{"compound": "MoCdZn8 intermetallic", "space_group": "P-3m1", "method": "r²SCAN", "mean atomic volume [Å³/atom]": 14.9}
{"compound": "Zr5TlSb2", "space_group": "I4/mcm", "method": "r²SCAN+rVV10", "mean atomic volume [Å³/atom]": 22.2}
{"compound": "TiSb2O5", "space_group": "C2/c", "method": "r²SCAN", "mean atomic volume [Å³/atom]": 14.8}
{"compound": "BaBe2(PO4)2", "space_group": "P-3", "method": "r²SCAN", "mean atomic volume [Å³/atom]": 12.7}